[PBE+D3] ZnSiN₂ [R3m]: orientationally averaged effective hole mass (harmonic average) = 0.648 m₀
[DFT-PBEsol] LuGaAl2O6 [R3]: orientationally averaged effective hole mass (harmonic average) = 1.785 m₀
[DFT (LDA)] Zr₂HfO₆ [Immm] (remark: doubtful): orientationally averaged effective hole mass (harmonic average) = 0.704 m₀
[AM05] NaAsF₆ [Fm3̄m] (remark: doubtful): orientationally averaged effective hole mass (harmonic average) = 5.545 m₀
[DFT-PBEsol] delafossite RhCuO₂ [R3̄m], sheared by +2.25% between the [0001] and [11̄00] axes (remark: doubtful): orientationally averaged effective hole mass (harmonic average) = 1.959 m₀
[r2SCAN+D3(BJ)] Sn₅MgO₆ [P4mm], (001) biaxial strain, ε = +0.75%: orientationally averaged effective hole mass (harmonic average) = 1.266 m₀, strain energy E_s = 1.017 meV per atom, average in-plane stress (tensile positive) = 1.420 GPa
[PBE+D3(BJ)] β-InSe, (0001) biaxial strain, ε = -3%: orientationally averaged effective hole mass (harmonic average) = 0.227 m₀, strain energy E_s = 13.56 meV per atom, average in-plane stress (tensile positive) = -2.562 GPa; vs observed: unstrained InSe (hexagonal): hole mass 0.5 m_e (in the basal plane)
[mBJ] ordered Si₀.₅Ge₂.₅N₄ [Pm], +1.5% [001] uniaxial strain (remark: doubtful): orientationally averaged effective hole mass (harmonic average) = 5.259 m₀
[LDA (VWN)] La₂MgO₄ [I4/mmm], (001) biaxial strain, ε = -0.8% (remark: doubtful): orientationally averaged effective hole mass (harmonic average) = 1.915 m₀
[DFT-PBEsol] rock salt MgO, (001) biaxial strain, ε = +2.4%: orientationally averaged effective hole mass (harmonic average) = 0.814 m₀, strain energy E_s = 9.796 meV per atom, average in-plane stress (tensile positive) = 6.903 GPa
[DFT (LDA)] H2SeO4 [P212121] (remark: doubtful): orientationally averaged effective hole mass (harmonic average) = 4.411 m₀
[vdW-DF2] ZnPbSSe [P3m1], -1.5% [11̄00] uniaxial strain (remark: doubtful: the gap is so narrow that the bands may be inverted): orientationally averaged effective hole mass (harmonic average) = 0.334 m₀